First-principles data

Compound	Symmetry	Theory	Conduction-band effective mass [m_0]
In₂SMoO₈	Cmmm, No. 65	r²SCAN+D3(BJ)	0.95